Relaxed structures from a DFT study of these cases:
- a Ga dangling bond (backed by three N) with added H near the interface of Si3N4 on the polar faces of GaN
- a Ga dangling bond (backed by three N) near the interface of Si3N4 on the polar faces of GaN

They can include metastable forms and reference structures, such as a clean host or a free molecule. Learned potentials proposed many of the starting structures, and made any amorphous part.

A periodic cell (Ga75H21N146Si50), relaxed in r2SCAN:
292
Lattice="11.4786 0 0 -0.4415 11.4701 0 -0.2932 -0.2245 23.9293" pbc="T T T"
H 7.244 10.314 0.026
N 10.154 1.246 0.475
N 0.032 6.633 0.539
N 9.18 4.421 0.685
N 6.994 1.972 0.813
N 3.843 2.719 0.841
N 0.762 3.571 0.843
N 6.124 4.983 0.757
N 2.164 8.861 0.834
N 10.536 9.643 0.787
N 4.302 11.097 0.783
N 1.683 0.438 0.862
N 3.054 5.777 0.877
N 8.301 7.361 0.918
N 5.261 8.082 0.896
N 7.416 10.409 1.017
Ga 8.739 2.51 1.254
Ga 10.133 7.842 1.336
Ga 9.229 10.979 1.322
Ga 6.526 0.276 1.447
Ga 0.401 1.688 1.367
Ga 5.69 3.177 1.407
Ga 10.949 4.881 1.415
Ga 4.75 6.263 1.409
Ga 1.778 7.031 1.361
Ga 0.838 10.185 1.387
Ga 3.375 0.906 1.454
Ga 2.58 4.083 1.465
Ga 7.839 5.567 1.451
Ga 3.914 9.344 1.489
Ga 6.998 8.618 1.552
N 8.794 2.502 3.281
N 10.965 4.828 3.344
N 10.104 7.842 3.309
N 9.218 10.934 3.308
N 6.53 0.192 3.407
N 3.471 0.944 3.412
N 0.353 1.738 3.351
N 5.65 3.256 3.374
N 2.567 3.995 3.414
N 7.871 5.546 3.379
N 4.812 6.312 3.386
N 1.689 7.085 3.356
N 3.906 9.36 3.414
N 0.812 10.119 3.368
N 7 8.608 3.462
Ga 1.679 0.446 3.988
Ga 10.088 1.233 3.996
Ga 7.01 1.992 3.958
Ga 3.898 2.729 4.031
Ga 0.799 3.505 4.002
Ga 9.208 4.265 3.981
Ga 6.099 5.025 4.018
Ga 3.021 5.801 3.978
Ga -0.056 6.597 4.014
Ga 8.349 7.33 4.01
Ga 2.119 8.856 4.021
Ga 10.528 9.64 3.976
Ga 7.453 10.422 4.005
Ga 5.226 8.078 4.052
Ga 4.341 11.152 4.056
N 7.004 1.974 5.938
N 9.212 4.261 5.94
N 10.527 9.633 5.944
N 1.683 0.444 5.973
N 10.091 1.21 5.971
N 3.897 2.728 5.989
N 0.805 3.494 5.967
N 6.112 5.019 5.964
N 3.018 5.789 5.951
N -0.07 6.567 5.968
N 8.341 7.331 5.957
N 5.223 8.082 5.991
N 2.126 8.862 5.976
N 7.451 10.4 5.963
N 4.338 11.147 6.005
Ga 6.556 0.194 6.598
Ga 3.442 0.95 6.627
Ga 0.377 1.715 6.632
Ga 8.758 2.479 6.589
Ga 5.67 3.231 6.592
Ga 2.573 4.009 6.603
Ga 10.976 4.774 6.592
Ga 7.881 5.54 6.561
Ga 4.781 6.285 6.596
Ga 1.709 7.07 6.592
Ga 10.1 7.863 6.602
Ga 7.001 8.609 6.573
Ga 3.892 9.356 6.61
Ga 0.806 10.136 6.625
Ga 9.212 10.895 6.611
N 5.662 3.216 8.548
N 7.878 5.543 8.501
N 4.786 6.264 8.546
N 1.715 7.063 8.537
N 6.994 8.602 8.519
N 6.542 0.171 8.564
N 3.439 0.943 8.594
N 0.385 1.7 8.632
N 8.755 2.473 8.551
N 2.569 3.992 8.574
N 10.991 4.764 8.555
N 10.108 7.883 8.556
N 3.89 9.333 8.552
N 0.816 10.128 8.609
N 9.21 10.886 8.579
Ga 9.199 4.282 9.13
Ga -0.055 6.579 9.14
Ga 8.331 7.331 9.122
Ga 5.231 8.058 9.139
Ga 10.07 1.198 9.199
Ga 6.983 1.954 9.19
Ga 3.898 2.728 9.224
Ga 0.827 3.493 9.243
Ga 6.128 4.997 9.159
Ga 3.014 5.777 9.199
Ga 2.136 8.83 9.224
Ga 7.436 10.369 9.188
Ga 4.316 11.113 9.181
Ga 1.712 0.411 9.296
Ga 10.542 9.656 9.293
N 8.344 7.346 11.037
N 9.196 4.315 11.055
N 6.147 4.959 11.111
N 3.006 5.76 11.145
N -0.059 6.597 11.061
N 5.241 8.015 11.073
N 4.266 11.059 11.118
N 10.048 1.203 11.17
N 6.984 1.928 11.156
N 3.895 2.726 11.18
N 2.147 8.791 11.175
N 7.421 10.358 11.151
N 1.717 0.394 11.345
N 0.814 3.478 11.305
N 10.553 9.716 11.324
Ga 6.472 0.118 11.72
Ga 8.748 2.548 11.699
Ga 10.942 4.847 11.667
Ga 7.871 5.599 11.734
Ga 4.799 6.223 11.709
Ga 10.089 7.867 11.729
Ga 6.992 8.551 11.707
Ga 0.334 1.653 11.754
Ga 5.671 3.197 11.789
Ga 1.679 7.008 11.817
Ga 3.93 9.244 11.767
Ga 3.519 0.94 11.892
Ga 2.617 4.021 11.937
Ga 9.103 10.943 11.903
Ga 0.928 10.028 12.046
N 6.094 -0.061 13.541
H 3.894 1.135 13.463
N 8.936 2.928 13.54
H -0.03 1.262 13.569
N 10.806 5.17 13.617
N 8.114 5.75 13.646
N 5.011 6.064 13.601
N 10.011 7.798 13.622
N 6.988 8.237 13.589
N 1.422 7.033 13.735
N 4.071 8.622 13.744
N 2.936 4.223 13.807
N 9.002 -0.062 13.911
N 5.585 3.121 13.854
N 1.583 9.687 13.926
H 0.064 4.591 13.996
H 6.553 3.369 14.087
Si 9.154 4.532 14.113
H 4.256 9.557 14.139
H 0.344 3.025 14.218
Si 8.415 7.404 14.163
Si 5.505 7.569 14.209
Si -0.205 6.828 14.274
Si 4.556 4.615 14.363
Si 2.398 8.248 14.478
H 9.312 10.941 14.48
Si 5.568 1.285 14.555
Si 6.944 11.132 14.618
Si 8.796 1.68 14.695
N 1.844 0.746 15.152
Si 0.14 1.09 15.199
N 0.589 3.145 15.199
Si 1.033 10.547 15.23
N 7.233 1.343 15.252
Si 2.22 3.819 15.295
N 10.815 10.855 15.519
N 10.115 1.759 15.798
N 3.449 2.712 15.85
N 9.205 4.284 15.78
N 8.486 7.872 15.849
N 4.696 0.419 15.916
N 5.688 7.632 15.917
N 6.594 10.148 15.934
N -0.376 6.782 16.004
N 4.707 4.836 16.086
Si 10.56 3.349 16.236
N 2.779 8.032 16.177
Si 3.09 1.136 16.261
H 9.101 5.102 16.373
N 1.931 5.183 16.38
Si 7.044 8.568 16.454
Si 9.857 7.672 16.888
Si 4.358 7.921 16.911
N 1.318 10.138 16.877
Si 5.291 10.841 16.94
Si 4.57 3.349 17.002
H 6.448 2.053 17.07
Si 0.485 5.722 17.141
Si 3.43 5.377 17.199
Si -0.37 10.526 17.249
N 4.239 9.563 17.529
N 11.079 4.155 17.618
Si 2.485 9.205 17.603
N 5.718 2.355 17.719
H 6.847 6.053 17.825
N 10.347 9.082 17.807
N 2.491 1.361 17.854
H 1.661 0.798 18.137
N 9.436 6.479 18.054
N 4.044 6.683 18.096
N 6.846 0.103 18.182
N 3.501 3.993 18.199
N 7.089 8.76 18.16
N 0.026 0.294 18.34
N 0.627 6.75 18.55
Si 7.971 6.021 18.775
Si 2.663 2.695 18.907
Si 7.38 10.356 18.898
Si 10.071 3.869 19.073
Si 5.906 1.274 19.157
N 9.643 2.204 19.193
H 8.641 2.182 19.346
N 8.379 4.456 19.341
N 2.091 8.862 19.33
Si 10.593 6.532 19.353
Si 10.381 0.67 19.498
N 8.955 10.673 19.547
Si 10.185 9.37 19.56
Si 6.507 8.117 19.722
Si 4.274 6.27 19.819
Si 1.612 7.269 19.927
N 4.99 -0.085 19.965
N 3.873 2.26 20.043
N 1.331 3.015 19.989
N 10.957 4.993 20.055
N 5.433 4.901 20.16
N 7.525 6.867 20.239
N 9.919 7.824 20.24
N 2.57 5.857 20.267
N 4.898 7.906 20.27
N 6.631 9.741 20.328
N 6.438 2.489 20.36
Si 7.113 4.085 20.428
N 2.156 0.322 20.538
Si 1.144 4.649 20.611
Si 1.712 10.072 20.597
Si 4.91 3.353 20.733
N -0.01 9.847 20.695
Si 3.785 0.728 20.793
Si 4.791 9.726 20.814
Si 1.129 1.578 21.076
N 10.994 0.911 21.234
H -0.378 10.655 21.21
Si 8.739 7.414 21.43
N 0.705 7.358 21.54
H 0.185 8.244 21.498
N 3.149 9.867 21.685
Si 7.278 10.098 21.915
N 8.362 0.294 22.175
N 7.363 4.33 22.173
N 0.783 4.828 22.321
N 9.564 6.048 22.338
N 8.23 8.754 22.321
N 4.513 3.63 22.391
N 5.544 10.139 22.421
H 7.558 0.825 22.53
N 4.097 0.944 22.472
Si 9.81 1.262 22.533
N 10.119 3.048 22.538
N 1.685 2.301 22.555
H 5.465 6.123 22.564
Si -0.152 6.241 22.628
Si 8.973 4.42 22.829
Si 5.778 4.726 22.93
Si 3.43 2.403 23.045
Si 0.385 3.355 23.044
Si 4.06 10.826 22.955
H 1.928 8.638 23.741
H 10.17 9.406 23.694
H 7.958 7.293 23.834
H 5.006 7.915 23.805

A periodic cell (Ga75H21N146Si50, charge -2), relaxed in r2SCAN:
292
Lattice="11.4786 0 0 -0.4415 11.4701 0 -0.2932 -0.2245 23.9293" pbc="T T T"
H 7.254 10.324 0.026
N 10.15 1.254 0.48
N 0.028 6.64 0.54
N 9.174 4.429 0.685
N 6.124 4.991 0.75
N 6.993 1.979 0.81
N 3.841 2.726 0.837
N 0.759 3.579 0.845
N 2.166 8.869 0.828
N 10.535 9.652 0.784
N 4.302 11.104 0.783
N 1.682 0.445 0.86
N 3.055 5.787 0.872
N 8.299 7.372 0.918
N 5.263 8.091 0.892
N 7.417 10.418 1.018
Ga 8.738 2.519 1.256
Ga 10.132 7.85 1.334
Ga 9.229 10.988 1.325
Ga 6.526 0.284 1.447
Ga 3.376 0.913 1.45
Ga 0.4 1.695 1.367
Ga 5.689 3.185 1.402
Ga 10.945 4.891 1.412
Ga 7.836 5.577 1.449
Ga 4.754 6.271 1.403
Ga 1.777 7.039 1.353
Ga 0.838 10.192 1.385
Ga 2.58 4.093 1.459
Ga 3.916 9.352 1.488
Ga 6.999 8.63 1.555
N 0.358 1.748 3.346
N 8.798 2.512 3.277
N 10.966 4.84 3.339
N 1.694 7.097 3.345
N 10.105 7.856 3.305
N 9.223 10.945 3.307
N 6.538 0.203 3.407
N 3.479 0.952 3.405
N 5.659 3.267 3.368
N 2.574 4.007 3.405
N 7.873 5.559 3.375
N 4.82 6.324 3.378
N 3.912 9.369 3.411
N 0.816 10.127 3.364
N 7.005 8.621 3.463
Ga 1.686 0.455 3.989
Ga 10.093 1.244 4
Ga 7.017 2.003 3.967
Ga 3.906 2.738 4.026
Ga 0.805 3.517 3.998
Ga 9.208 4.274 3.982
Ga 6.104 5.036 4.021
Ga 3.028 5.814 3.974
Ga -0.051 6.612 4.009
Ga 8.354 7.341 4.017
Ga 2.124 8.866 4.022
Ga 10.531 9.652 3.982
Ga 7.461 10.434 4.017
Ga 5.233 8.088 4.058
Ga 4.348 11.162 4.059
N 7.019 1.986 5.941
N 9.213 4.27 5.931
N 3.031 5.809 5.937
N 10.531 9.65 5.943
N 1.696 0.453 5.961
N 10.101 1.223 5.962
N 3.914 2.738 5.973
N 0.815 3.511 5.951
N 6.12 5.031 5.962
N -0.061 6.59 5.953
N 8.349 7.343 5.958
N 5.236 8.095 5.991
N 2.137 8.873 5.969
N 7.467 10.415 5.969
N 4.353 11.156 6.001
Ga 6.569 0.206 6.615
Ga 3.454 0.962 6.628
Ga 0.388 1.728 6.632
Ga 8.776 2.487 6.61
Ga 5.682 3.24 6.604
Ga 2.591 4.024 6.59
Ga 10.978 4.795 6.578
Ga 7.889 5.551 6.573
Ga 4.791 6.298 6.607
Ga 1.718 7.081 6.597
Ga 10.108 7.879 6.612
Ga 7.013 8.625 6.59
Ga 3.902 9.367 6.619
Ga 0.814 10.146 6.63
Ga 9.227 10.918 6.638
N 2.603 4.013 8.532
N 10.983 4.798 8.511
N 7.887 5.556 8.505
N 4.801 6.281 8.548
N 1.725 7.072 8.535
N 7.011 8.623 8.53
N 6.562 0.183 8.57
N 3.46 0.955 8.576
N 0.411 1.72 8.595
N 8.785 2.479 8.565
N 5.68 3.225 8.551
N 10.115 7.902 8.558
N 3.902 9.345 8.552
N 0.824 10.129 8.592
N 9.236 10.92 8.6
Ga 9.216 4.293 9.145
Ga -0.049 6.591 9.149
Ga 8.343 7.343 9.141
Ga 7.009 1.967 9.212
Ga 3.904 2.74 9.231
Ga 0.842 3.535 9.198
Ga 6.138 5.007 9.175
Ga 3.025 5.783 9.213
Ga 5.246 8.074 9.158
Ga 2.145 8.841 9.236
Ga 7.466 10.393 9.218
Ga 4.33 11.128 9.191
Ga 1.723 0.42 9.295
Ga 10.133 1.229 9.271
Ga 10.555 9.673 9.319
N 8.352 7.354 11.049
N 0.834 3.596 11.119
N 9.206 4.324 11.062
N 6.156 4.965 11.117
N 3.025 5.767 11.148
N -0.057 6.623 11.063
N 5.261 8.029 11.085
N 4.295 11.067 11.117
N 10.169 1.256 11.236
N 7.015 1.94 11.168
N 3.9 2.735 11.179
N 2.163 8.789 11.178
N 7.466 10.384 11.175
N 1.752 0.356 11.254
N 10.559 9.722 11.338
Ga 6.495 0.129 11.733
Ga 8.802 2.547 11.736
Ga 10.97 4.852 11.662
Ga 7.883 5.598 11.75
Ga 4.806 6.226 11.722
Ga 7.013 8.572 11.727
Ga 5.676 3.198 11.804
Ga 1.69 7.007 11.822
Ga 10.101 7.877 11.752
Ga 3.942 9.256 11.776
Ga 3.501 0.942 11.88
Ga 0.527 1.778 11.909
Ga 2.574 4.01 11.955
Ga 0.941 10.051 12.036
Ga 9.157 11.004 11.957
H 1.44 2.192 13.116
N 6.093 -0.078 13.544
H 3.923 1.121 13.455
N 8.882 2.919 13.576
N 10.835 5.085 13.625
N 4.994 6.057 13.613
N 10.021 7.733 13.634
N 6.984 8.216 13.599
H 11.188 1.068 13.711
N 8.11 5.731 13.658
N 1.424 7.022 13.736
N 4.057 8.628 13.75
N 2.892 4.237 13.827
N 5.558 3.122 13.852
N 1.529 9.686 13.933
N 8.99 -0.064 13.955
H -0.012 4.365 14.007
H 6.522 3.374 14.101
Si 9.159 4.512 14.132
Si 8.415 7.377 14.173
Si 5.492 7.559 14.213
H 4.247 9.56 14.151
Si -0.192 6.752 14.283
Si 4.5 4.607 14.373
Si 5.535 1.271 14.546
Si 2.365 8.262 14.477
H 9.322 10.982 14.55
Si 6.936 11.141 14.635
Si 8.778 1.689 14.762
N 1.831 0.733 15.128
Si 0.117 1.237 15.155
Si 0.959 10.575 15.226
N 7.186 1.339 15.272
N 0.534 3.029 15.303
Si 2.102 3.73 15.275
N 10.772 10.898 15.581
N 3.421 2.693 15.842
N 9.225 4.302 15.796
N 4.671 0.396 15.916
N 10.019 1.744 15.923
N 5.671 7.625 15.925
N 8.475 7.866 15.855
N 6.574 10.139 15.941
N -0.387 6.766 16.016
N 4.687 4.824 16.093
Si 3.05 1.113 16.242
N 2.759 8.038 16.175
Si 10.576 3.322 16.257
H 9.132 5.127 16.375
N 1.888 5.157 16.368
Si 7.03 8.562 16.453
Si 9.852 7.673 16.89
Si 4.332 7.91 16.91
N 1.3 10.143 16.878
Si 5.265 10.83 16.93
H 6.387 2.02 17.044
Si 4.528 3.331 16.99
Si 3.385 5.356 17.172
Si 0.458 5.691 17.152
Si -0.389 10.539 17.256
N 4.226 9.55 17.544
Si 2.462 9.211 17.591
N 5.684 2.34 17.719
N 11.027 4.18 17.658
H 6.816 6.063 17.84
N 10.338 9.078 17.819
N 2.481 1.338 17.862
N 9.41 6.496 18.069
N 4.003 6.665 18.086
N 6.838 0.094 18.185
H 1.664 0.766 18.158
N 3.468 3.983 18.199
N 7.076 8.753 18.164
N 0.033 0.224 18.441
N 0.608 6.738 18.565
H 8.701 2.127 18.837
Si 7.951 6.022 18.777
Si 2.624 2.687 18.896
Si 7.366 10.345 18.9
Si 5.902 1.262 19.146
Si 10.052 3.872 19.094
N 9.625 2.201 19.252
N 8.35 4.449 19.328
N 2.069 8.863 19.337
Si 10.571 6.537 19.357
Si 10.357 0.663 19.533
Si 10.189 9.386 19.56
N 8.927 10.665 19.577
Si 6.488 8.109 19.719
Si 4.248 6.26 19.799
Si 1.594 7.266 19.923
N 4.971 -0.077 19.967
N 1.286 3.011 19.987
N 3.806 2.281 20.076
N 10.92 5.002 20.09
N 5.416 4.9 20.157
N 7.512 6.868 20.249
N 2.55 5.85 20.274
N 9.912 7.835 20.251
N 4.877 7.896 20.262
N 6.605 9.735 20.33
N 6.393 2.48 20.359
Si 7.1 4.055 20.416
N 2.142 0.315 20.56
Si 1.118 4.649 20.608
Si 1.696 10.067 20.607
Si 4.879 3.359 20.722
N -0.02 9.831 20.747
Si 3.767 0.74 20.792
Si 4.774 9.724 20.81
Si 1.114 1.577 21.076
H -0.382 10.649 21.248
N 10.98 0.914 21.257
Si 8.728 7.424 21.427
H 0.182 8.25 21.51
N 0.698 7.357 21.552
N 3.14 9.86 21.695
Si 7.265 10.098 21.91
N 8.348 0.294 22.192
N 7.357 4.314 22.166
N 0.773 4.83 22.328
N 8.212 8.757 22.33
N 4.506 3.636 22.393
N 9.548 6.056 22.351
N 5.533 10.139 22.423
H 7.541 0.825 22.538
N 4.089 0.946 22.475
Si 9.794 1.27 22.535
N 10.11 3.054 22.548
N 1.676 2.305 22.556
H 5.473 6.126 22.556
Si -0.163 6.244 22.624
Si 8.964 4.425 22.824
Si 5.776 4.726 22.918
Si 3.423 2.408 23.038
Si 0.377 3.358 23.045
Si 4.053 10.828 22.951
H 1.93 8.65 23.735
H 10.17 9.416 23.69
H 7.957 7.31 23.834
H 5.013 7.931 23.802

A periodic cell (Ga75H21N146Si50, charge -2), relaxed in r2SCAN:
292
Lattice="11.4786 0 0 -0.4415 11.4701 0 -0.2932 -0.2245 23.9293" pbc="T T T"
H 7.23 10.338 0.026
N 10.151 1.251 0.481
N 0.031 6.637 0.535
N 9.177 4.426 0.681
N 6.121 4.988 0.746
N 6.991 1.978 0.812
N 3.84 2.725 0.835
N 0.761 3.577 0.838
N 2.161 8.87 0.834
N 10.532 9.651 0.787
N 4.3 11.104 0.785
N 1.68 0.445 0.859
N 3.051 5.786 0.869
N 8.297 7.371 0.912
N 5.256 8.091 0.893
N 7.412 10.419 1.017
Ga 8.736 2.517 1.258
Ga 10.132 7.848 1.335
Ga 9.226 10.986 1.329
Ga 0.399 1.695 1.371
Ga 5.686 3.185 1.407
Ga 10.947 4.887 1.411
Ga 7.835 5.574 1.445
Ga 4.748 6.27 1.406
Ga 1.775 7.039 1.362
Ga 0.834 10.194 1.392
Ga 6.521 0.286 1.456
Ga 3.371 0.914 1.455
Ga 2.578 4.092 1.463
Ga 3.91 9.353 1.494
Ga 6.994 8.628 1.55
N 0.35 1.751 3.348
N 8.79 2.514 3.278
N 10.961 4.839 3.337
N 10.1 7.855 3.306
N 9.214 10.946 3.309
N 6.524 0.205 3.411
N 3.467 0.957 3.41
N 5.646 3.268 3.372
N 2.564 4.009 3.41
N 7.866 5.558 3.37
N 4.808 6.326 3.381
N 1.686 7.099 3.352
N 3.901 9.374 3.415
N 0.807 10.132 3.368
N 6.994 8.621 3.457
Ga 1.675 0.459 4.001
Ga 10.086 1.247 4.005
Ga 7.006 2.006 3.97
Ga 3.893 2.741 4.04
Ga 0.797 3.518 4.009
Ga 9.204 4.277 3.986
Ga 6.094 5.039 4.021
Ga 3.017 5.815 3.988
Ga -0.059 6.608 4.017
Ga 8.343 7.343 4.012
Ga 2.112 8.87 4.032
Ga 10.524 9.653 3.987
Ga 7.449 10.434 4.015
Ga 5.221 8.092 4.06
Ga 4.333 11.167 4.069
N 7.001 1.991 5.94
N 9.207 4.276 5.936
N 8.332 7.347 5.95
N 10.522 9.652 5.946
N 1.677 0.463 5.971
N 10.089 1.229 5.964
N 3.891 2.744 5.989
N 0.802 3.511 5.962
N 6.105 5.037 5.96
N 3.012 5.811 5.952
N -0.073 6.584 5.961
N 5.215 8.102 5.993
N 2.117 8.883 5.978
N 7.446 10.417 5.963
N 4.327 11.165 6.011
Ga 6.547 0.209 6.612
Ga 8.76 2.492 6.609
Ga 5.664 3.248 6.603
Ga 2.566 4.028 6.62
Ga 10.974 4.789 6.604
Ga 7.876 5.555 6.568
Ga 4.776 6.305 6.611
Ga 1.703 7.094 6.61
Ga 10.093 7.877 6.605
Ga 6.995 8.627 6.587
Ga 3.881 9.374 6.633
Ga 9.208 10.919 6.629
Ga 3.428 0.968 6.655
Ga 0.373 1.734 6.657
Ga 0.801 10.162 6.653
N 5.657 3.237 8.546
N 10.987 4.783 8.547
N 7.871 5.56 8.497
N 1.707 7.098 8.546
N 10.095 7.89 8.542
N 6.987 8.623 8.524
N 6.53 0.186 8.564
N 3.42 0.966 8.608
N 0.382 1.73 8.622
N 8.759 2.487 8.558
N 2.566 4.021 8.572
N 4.784 6.291 8.551
N 3.873 9.355 8.566
N 0.806 10.167 8.616
N 9.206 10.918 8.577
Ga 9.199 4.3 9.141
Ga 8.323 7.346 9.136
Ga 6.981 1.971 9.194
Ga 3.887 2.751 9.238
Ga 6.124 5.016 9.173
Ga 3.006 5.806 9.214
Ga -0.063 6.593 9.15
Ga 5.222 8.087 9.163
Ga 7.439 10.396 9.204
Ga 4.298 11.139 9.203
Ga 10.097 1.223 9.265
Ga 0.825 3.507 9.295
Ga 2.109 8.872 9.275
Ga 10.53 9.667 9.291
Ga 1.678 0.457 9.385
N 8.326 7.353 11.046
N 6.972 1.943 11.142
N 9.19 4.337 11.053
N 6.143 4.98 11.114
N 3.011 5.813 11.149
N -0.068 6.62 11.061
N 5.231 8.052 11.09
N 4.258 11.086 11.133
N 10.075 1.234 11.204
N 3.894 2.762 11.184
N 2.098 8.856 11.221
N 7.425 10.383 11.153
N 0.828 3.539 11.271
N 10.517 9.699 11.26
N 1.695 0.468 11.371
Ga 6.472 0.134 11.722
Ga 8.754 2.551 11.685
Ga 10.955 4.855 11.673
Ga 4.8 6.251 11.722
Ga 10.083 7.881 11.724
Ga 6.992 8.583 11.718
Ga 5.669 3.211 11.79
Ga 7.87 5.607 11.759
Ga 1.665 7.057 11.826
Ga 3.893 9.273 11.793
Ga 3.486 0.973 11.891
Ga 2.6 4.063 11.938
Ga 9.144 10.97 11.906
Ga 0.311 1.744 12.178
Ga 0.826 10.152 12.159
H -0.355 11.174 13.322
N 6.087 -0.057 13.541
H 3.957 1.189 13.468
N 8.798 2.958 13.517
N 10.77 5.16 13.598
N 5.064 6.077 13.605
N 10.024 7.796 13.619
N 7.008 8.265 13.601
N 8.097 5.767 13.684
N 1.43 6.997 13.749
N 5.619 3.13 13.845
N 3.01 4.268 13.791
N 4.09 8.6 13.764
N 8.969 -0.081 13.898
H -0.017 4.527 14.025
N 1.652 9.64 13.986
H 6.603 3.34 14.051
Si 9.137 4.527 14.118
Si 8.431 7.417 14.167
Si 5.533 7.58 14.214
H 4.243 9.537 14.167
H 0.518 2.834 14.267
Si -0.207 6.793 14.262
Si 4.615 4.621 14.354
Si 5.532 1.288 14.536
Si 2.415 8.206 14.504
H 9.236 10.874 14.472
Si 6.929 11.148 14.621
Si 0.057 0.815 14.662
Si 8.79 1.704 14.674
N 1.778 0.719 15.058
N 0.636 3.416 15.124
N 7.229 1.34 15.266
Si 2.246 3.905 15.263
Si 1.04 10.499 15.256
N 10.804 10.718 15.539
N 10.255 1.721 15.573
N 3.43 2.715 15.815
N 9.263 4.187 15.77
N 4.655 0.418 15.905
N 5.705 7.631 15.928
N 8.501 7.891 15.856
N 6.58 10.152 15.936
N -0.367 6.765 16.001
Si 10.703 3.282 16.137
N 4.747 4.811 16.089
Si 2.994 1.144 16.19
N 2.8 8.028 16.211
H 9.145 4.971 16.401
N 1.997 5.242 16.402
Si 7.054 8.579 16.452
Si 9.878 7.671 16.882
Si 4.379 7.922 16.928
N 1.355 10.185 16.918
Si 5.268 10.85 16.922
Si 4.56 3.309 16.971
H 6.439 2.022 17.054
Si 0.512 5.702 17.127
Si 3.487 5.371 17.21
Si -0.365 10.534 17.247
N -0.371 4.117 17.586
Si 2.501 9.212 17.607
N 4.256 9.561 17.555
N 5.714 2.331 17.709
N 2.443 1.38 17.812
H 6.849 6.054 17.819
N 10.377 9.069 17.824
N 9.441 6.473 18.048
H 1.613 0.822 18.114
N 4.103 6.672 18.112
N 6.845 0.094 18.184
N 3.525 3.975 18.195
N 7.095 8.755 18.164
N 0.031 0.253 18.394
N 0.632 6.736 18.552
Si 7.978 6.013 18.761
Si 2.654 2.688 18.878
Si 7.376 10.349 18.898
Si 10.085 3.851 19.018
Si 5.905 1.263 19.144
N 9.642 2.19 19.19
H 8.637 2.178 19.318
N 8.38 4.444 19.322
Si 10.595 6.522 19.34
N 2.1 8.852 19.342
Si 10.37 0.656 19.508
Si 10.202 9.369 19.557
N 8.946 10.658 19.565
Si 6.51 8.11 19.72
Si 4.284 6.266 19.826
Si 1.616 7.257 19.918
N 4.99 -0.093 19.972
N 3.861 2.251 20.032
N 1.333 3.004 19.986
N 10.951 4.975 20.036
N 5.44 4.895 20.168
N 7.53 6.858 20.233
N 9.93 7.816 20.24
N 2.577 5.847 20.264
N 4.906 7.9 20.292
N 6.627 9.735 20.332
N 6.432 2.481 20.352
Si 7.116 4.074 20.413
N 2.158 0.31 20.542
Si 1.136 4.638 20.594
Si 1.715 10.06 20.604
Si 4.905 3.344 20.715
N -0.004 9.829 20.727
Si 3.783 0.726 20.787
Si 4.794 9.719 20.819
Si 1.128 1.57 21.067
N 10.992 0.905 21.246
H -0.369 10.646 21.229
Si 8.745 7.408 21.418
N 0.712 7.347 21.542
H 0.196 8.237 21.498
N 3.152 9.859 21.698
Si 7.283 10.089 21.912
N 8.365 0.287 22.183
N 7.365 4.32 22.165
N 0.779 4.821 22.31
N 9.566 6.041 22.335
N 8.23 8.743 22.32
N 4.512 3.624 22.38
N 5.549 10.139 22.429
H 7.56 0.813 22.541
N 4.096 0.943 22.47
Si 9.811 1.26 22.536
N 10.117 3.045 22.541
N 1.683 2.295 22.551
H 5.468 6.12 22.554
Si -0.15 6.236 22.619
Si 8.973 4.417 22.822
Si 5.778 4.721 22.914
Si 3.427 2.402 23.038
Si 0.384 3.351 23.037
Si 4.062 10.826 22.955
H 1.925 8.65 23.741
H 10.169 9.415 23.693
H 7.958 7.311 23.829
H 5.001 7.929 23.802
